When rhombohedral CoLi₄O₂F₃ [R3̄m] is calculated with r²SCAN+rVV10, the net magnetic moment is 0.0 μB/atom.